formula, symmetry, case, theory, remark, result
V_O in a-Ga2O3, -, 180-atom sample no. 1, r2SCAN + transition-state theory, a learned potential made the glass; not checked against measurements, "Ea of defect diffusion in charge state +2, 100–400 °C 2.01 eV; base-10 logarithm of the diffusivity prefactor D0 in cm²/s in the +2 charge state, 100–400 °C -0.3"
SiGe (F-43m) with Tl on 3.12% of the Ge sites (7.3×10²⁰ cm⁻³), -, "ordered alloy, periodic array of neutral dopants, at the undoped r2SCAN lattice, no spin-orbit coupling", HSE06 on r2SCAN geometries, not checked against measurements, "doped-to-undoped band velocity ratio at the Fermi surface, corrected for supercell band folding 0.99; band-unfolding weight on the Fermi surface 77 %; fraction of the band's weight on thallium at the Fermi surface 8.1 %; projection of the pristine host band onto the atom the dopant replaces, at the Fermi surface 1.9 %"
bulk crystalline HfF4, C2/c, etch reaction HfF4(s) + 4 HNMe2(g) → Hf(NMe2)4(g) + 4 HF(g), HSE06-D3(BJ)//r2SCAN+rVV10, only r2SCAN+rVV10 has a lab check's verdict, total reaction energy per atom removed 6.89 eV
amorphous In-Ga mixed oxide with a molar In-to-Ga ratio of 3:1, -, "In atom (neighbours O at 2.15, 2.16, 2.18, 2.22, 2.22 and 2.27 Å; nearest metal In at 3.25 Å; 2.56 Å from the defect) at interstitial H (charge +1; as a hydroxyl; nearest metals In at 2.5 Å, In at 2.6 Å, In at 2.8 Å, In at 2.9 Å and In at 2.9 Å)", r2SCAN, "not checked against measurements; a learned potential made the glass; without the cell's charged background, about 0.2 eV higher per unit of positive charge; with the core hole its sign may differ", initial-state chemical shift of the In 1s binding energy from its mean in the defect-free film 0.25 eV; defect-induced initial-state shift in the In 1s binding energy of the same atom 0.41 eV
gaseous Cu(NH2)2, -, name: diamidocopper, ωB97M-V//ωB97X-D3(BJ), -, proportion of Cu 3d character in the extra electron's orbital in the optimised anion structure 52 %; proportion of N 2p character in the extra electron's orbital in the optimised anion structure 29 %; proportion of Cu 4s character in the extra electron's orbital in the optimised anion structure 16 %; RMS radius of the excess-electron orbital in the relaxed anion 1.5 Å
amorphous phase of InGaZnO4 (270 K/ps quench), -, "O atom (bonded to 1 In, 1 Ga and 1 Zn; 3.29 Å from the defect) at interstitial H (charge +1; as a hydroxyl; nearest metals Ga at 2.6 Å, Zn at 2.7 Å, In at 2.7 Å, In at 3.0 Å and In at 3.0 Å)", HSE06 on r2SCAN geometries, such values missed their lab check; a learned potential made the glass; includes a lasting rearrangement of the glass, C_Q(¹⁷O) 3.56 MHz
bare C54-TiSi2(001), -, "surface Si atom (bonded to 2 Si and 3 Ti, and to N of the adsorbate; 0.1 Å below the adsorbate-free surface's top heavy atom; one of 2 alike) beside adsorbed atomic N, coverage 0.64 per nm²", r2SCAN+rVV10, "the thin slab distorts; the surface is metastable, as it has a lower form", shortest Si–Si bond length 2.44 Å; Si-Si bond length (max) 2.48 Å; shortest Si–Ti bond length 2.55 Å; max. Si-Ti bond distance 2.69 Å; distance from surface Si to the bonded N atom of the adsorbate 1.75 Å
model 3 of SiO2 on polar 4H-SiC surfaces, -, Si atom (bonded to 4 C at 1.78 to 1.93 Å; 1.8 Å from the defect's centre; 1.3 Å into the 4H-SiC from the interface at the C face (000-1) of 4H-SiC) at a C dangling bond (backed by three Si) (charge -1; 0.8 Å into the 4H-SiC from the interface at the C face (000-1) of 4H-SiC) in a stack, PBEsol ΔSCF on HSE06 geometries, atoms' shifts narrowly missed their lab check; one small model of the interface; the frozen core made Si's shifts 12% too large in test molecules, "ΔEB(Si 2p) relative to the mean EB inside the 4H-SiC without the defect -1.10 eV; initial-state contribution to the Si 2p core-level shift relative to the mean line position inside defect-free 4H-SiC -1.19 eV; Si 2p binding energy shift due to final-state effects, relative to the average inside the 4H-SiC with the defect absent 0.09 eV"
monoclinic HfO2, -, "Ti interstitial (Ti_i), net spin 1 μB at charge +3 and 0 μB at charge +2", DD-r2SCAN, the spin is unsure; a lower electronic state was found, ε(3+/2+) − Ev 3.72 eV; Ec − ε(3+/2+) 2.86 eV
2×1-reconstructed Si(100) slab with both atoms of every dimer singly H-terminated, -, "O atom (in CH3O; bonded to C, and to Si of the surface) of reacted HCHO (turned into CH3O (with H from the slab, on Si)), coverage 0.85 per nm²", r2SCAN ΔSCF on r2SCAN+rVV10 geometries, other products may be lower, oxygen 1s ionisation energy referred to the adsorbate-free surface's vacuum level after calibration against a single measured line 536.39 eV
amorphous Ga-Zn oxide (Ga:Zn = 1:5), -, "O atom (bonded to 1 Ga and 2 Zn; 3.18 Å from the defect) at an O vacancy holding one H (charge +1; as H on metal; the missing O was bonded to 1 Ga and 3 Zn; nearest metals Zn at 1.5 Å, Zn at 2.1 Å, Zn at 2.1 Å, Ga at 2.4 Å and Zn at 3.4 Å)", r2SCAN, "not checked against measurements; a learned potential made the glass; without the cell's charged background, about 0.2 eV higher per unit of positive charge; with the core hole its sign may differ", initial-state chemical shift of the O 1s binding energy from its mean in the defect-free film -0.35 eV; defect-induced initial-state shift in the O 1s binding energy of the same atom 0.14 eV
lanthanum-doped wurtzite AlN (16.7% of cation sites), -, "(0001) film at +1% biaxial strain, one quasi-random Al40La8N48 cell, single domain", r2SCAN+rVV10, -, clamped-ion e33 -0.60 C/m²; internal-relaxation part of the piezoelectric stress coefficient e33 1.93 C/m²; clamped-ion component C33 of the elastic tensor 388 GPa
the reaction AlBr3* → AlBr2* + Br* on Al-terminated Al3Ti(110), -, -, optB88-vdW//rev-vdW-DF2, the same calculation in rev-vdW-DF2 missed its lab check, Ea from the adsorbed reactant 0.11 eV; ETS relative to the gas-phase reactant -2.07 eV
the aqueous reaction HF + GeF(SiH3)3 → GeF2(SiH3)2 + SiH4, -, "undissociated molecules at 1 mol/L in pure water, no explicit solvent", LC-ωPBE-D3(BJ)/SMD//B3LYP-D4, checked against only a few measurements; the continuum hydrates HF too weakly, reaction Gibbs energy ΔrG at 25 °C -41.9 kJ/mol
"acetylacetone (enol) adsorbed on hydroxylated α-Al2O3(0001), with 15.3 bridging OH per nm²", -, "coverage 0.73 per nm², intact", r2SCAN+rVV10, -, "shortest hydrogen bond donated by surface O-H groups, H···O distance 2.01 Å"
SiO2 on Si(001), -, Si atom (bonded to 3 O at 1.61 to 1.62 Å and 1 Si at 2.40 Å; 0.1 Å into the Si from the interface) in a stack, r2SCAN ΔSCF on HSE06 geometries, atoms' shifts narrowly missed their lab check; one small model of the interface; the frozen core made Si's shifts 12% too large in test molecules, Si 2p binding energy shift relative to the average inside the Si layer 2.36 eV
reaction Ti(N(CH3)2)3Cp(NH)* + H* → Ti(N(CH3)2)2Cp(NH)* + HN(CH3)2* on N/Ti-terminated TiN(100), -, -, RPBE//rev-vdW-DF2, "a lower path, on which other bonds change too, may exist", activation energy relative to the separately adsorbed reactants 0.55 eV
gas-phase dissociation AuMe(PF3) → AuMe + PF3, -, -, B2GP-PLYP-D3(BJ)//ωB97X-D3(BJ), not checked against measurements, bond cleavage energy at 0 K 1.50 eV
cell of 8 TiO2 units in the α-PbO2 structure with 2 Ti exchanged for In and 2 O for F, -, "lowest arrangement found, stress-free", LDA, the same calculation in r2SCAN+rVV10 missed its lab check; these methods wrongly put other TiO2 phases below rutile; the α-PbO2-type cell's phonons weren't tested, E_rel (rutile reference) -40.2 meV per formula unit
monoclinic ZrO2, -, "Rh-for-Zr substitution (Rh_Zr), net spin 0 μB at charge -1 and 1 μB at charge -2", DD-r2SCAN, one charge is never the lowest (negative U), total mass-weighted distortion ΔQ (-1/-2) 2.47 amu^½ Å; largest atomic displacement between the -1 and -2 charge states 0.30 Å
"monoclinic (P21/c) Hf0.5Zr0.5O2 with La on 6.25% of the cation sites, Ti on 3.12% of the cation sites and compensating vacancies on 1.56% of the O sites", -, "stress-free, one quasi-random Zr15Hf14La2TiO63 cell", PBEsol, not checked against measurements, energy relative to the polar orthorhombic Pca2_1 phase -34.0 meV per formula unit
the reaction CH2C(CH2)NH* → CH2C(CH2)N* + H* on Al-terminated θ-CuAl2(001), -, -, rev-vdW-DF2, this method missed its lab check; the surface itself rearranges, Ea from the adsorbed reactant 1.47 eV
gas-phase ion-pair formation e⁻ + RuCp(allyl) → Ru(allyl)⁺ + Cp⁻ + e⁻, -, -, r2SCAN-D4//ωB97X-D3(BJ), not checked against measurements, thermochemical threshold at 0 K 9.15 eV
amorphous SiO2 with 4.1 OH per nm², -, "reaction O-H* + O-Mg(C5H5)* → (O)2Mg* + CpH (later ligand exchange; following O-H* + MgCp2 → O-Mg(C5H5)* + CpH; the grafted Mg is bonded to one O and one OH of the surface), 1.45 nm² cell", RPBE//r2SCAN+rVV10, not checked against measurements; one patch of a glass that a learned potential made, "reaction energy to the separated products 0.68 eV; ΔEr at the best site identified, products at infinite separation 1.04 eV; ΔE_rxn (adsorbed products, before desorption) 0.22 eV; ΔE_des of the gaseous product 0.46 eV"